Q: What does r2SCAN + Kubo-Greenwood on PBEsol geometries give for chemical (antisite) disorder in tetragonal Al₃Zr (zirconium trialuminide) in I4/mmm (tetragonal D0_23, chemical long-range order 0.00 (ordered: 1, random: 0), frozen lattice, mean over directions) (remark: not checked against measurements; the lattice partly rebuilt itself on relaxing; a cell changed shape, which a film might not allow)?
A: The ρ_res is 134 μΩ·cm.

Task: estimate the r2SCAN + Kubo-Greenwood on PBEsol geometries result for randomly placed P atoms on Si sites in WSi2 in I4/mmm (3.2 per 100 lattice sites, or 5% of the Si sites, atoms at rest, averaged over directions) (remark: not checked against measurements; the extrapolation to zero broadening is over 20% unsure; the cells have too few levels near the Fermi level for a sure extrapolation; the host has few or slow carriers, so it may be off severalfold).
Answer: ρ_res 10.1 μΩ·cm and residual electrical resistivity normalized by defect concentration 3.2 μΩ cm per % of sites

Q: What does PBEsol + Kubo-Greenwood give for randomly placed Cl atoms on N sites in Ta2N in P-3m1 (12.1 per 100 lattice sites, or 36% of the N sites, atoms at rest, averaged over directions) (remark: not checked against measurements; the lattice partly rebuilt itself on relaxing; a cell changed shape, which a film might not allow; not fully relaxed)?
A: The ρ_res is 158 μΩ·cm and the residual electrical resistivity normalized by defect concentration is 13 μΩ cm per % of sites.

Q: What does LDA + Kubo-Greenwood on PBEsol geometries give for chemical (antisite) disorder in tetragonal Al₃V (vanadium trialuminide) in I4/mmm (D022 phase, LRO parameter η = 0.00, with 1 fully ordered and 0 fully disordered, no thermal vibrations, isotropic average) (remark: not checked against measurements; run without spin, though such a defect may be magnetic; a cell changed shape, which a film might not allow)?
A: The ρ_res is 136 μΩ·cm.

Task: estimate the LDA + Kubo-Greenwood on PBEsol geometries result for a-W₂N (prepared by melt quenching, static atoms) (remark: the same calculation in r2SCAN missed its lab check on glasses; a learned potential made the glass).
Answer: residual dc resistivity 176 μΩ·cm

Task: estimate the LDA + Kubo-Greenwood on PBEsol geometries result for aluminum atoms randomly occupying platinum lattice sites in cubic PtAl in P2₁3 (Pt-site fraction 12%, overall site fraction 6.2/100, no phonons, direction-averaged) (remark: not checked against measurements; the host has few or slow carriers, so it may be off severalfold).
Answer: ρ_res 122 μΩ·cm and residual electrical resistivity normalized by defect concentration 20 μΩ cm per % of sites

Q: What does LDA + Kubo-Greenwood on PBEsol geometries give for randomly placed interstitial C atoms in TiSi2 in Fddd (2.9 per 100 lattice sites, atoms at rest, averaged over directions) (remark: not checked against measurements)?
A: The ρ_res is 55.1 μΩ·cm and the residual electrical resistivity normalized by defect concentration is 19 μΩ cm per % of sites.

Q: What does r2SCAN + Kubo-Greenwood on PBEsol geometries give for randomly distributed Al vacancies in cubic Mo₃Al in Pm3̄n (Al-site fraction 12%, overall site fraction 3.1/100, no phonons, direction-averaged) (remark: not checked against measurements; the extrapolation to zero broadening is over 20% unsure; may be somewhat high, as the method gives the perfect crystal a resistivity too)?
A: The ρ_res is 21.8 μΩ·cm and the residual electrical resistivity normalized by defect concentration is 7.0 μΩ cm per % of sites.

Q: What does r2SCAN + Kubo-Greenwood on PBEsol geometries give for randomly placed interstitial H atoms in W in Im-3m (6.0 per 100 lattice sites, atoms at rest, averaged over directions) (remark: not checked against measurements)?
A: The ρ_res is 4.4 μΩ·cm and the residual electrical resistivity normalized by defect concentration is 0.73 μΩ cm per % of sites.

Task: estimate the PBEsol + Kubo-Greenwood result for randomly placed Si atoms on Ni sites in Ni3Si in Pm-3m (5.8 per 100 lattice sites, or 8% of the Ni sites, atoms at rest, averaged over directions) (remark: not checked against measurements; unreliable and perhaps mostly an artifact, as the method gives even the perfect crystal a sizable resistivity; the host has few or slow carriers, so it may be off severalfold).
Answer: ρ_res 90.7 μΩ·cm and residual electrical resistivity normalized by defect concentration 16 μΩ cm per % of sites

Task: estimate the PBEsol + Kubo-Greenwood result for a-W₄₅B₃₀N₂₅ (prepared by melt quenching, static atoms) (remark: the same calculation in r2SCAN missed its lab check on glasses; some light atoms bonded to each other; a learned potential made the glass).
Answer: residual dc resistivity 230 μΩ·cm

Task: estimate the PBEsol + Kubo-Greenwood result for randomly distributed Al vacancies in cubic NiAl (nickel monoaluminide) in Pm3̄m (Al-site fraction 24%, overall site fraction 11.8/100, no phonons, direction-averaged) (remark: not checked against measurements; many defects may have changed form on relaxing; not fully relaxed).
Answer: ρ_res 50.7 μΩ·cm and residual electrical resistivity normalized by defect concentration 4.3 μΩ cm per % of sites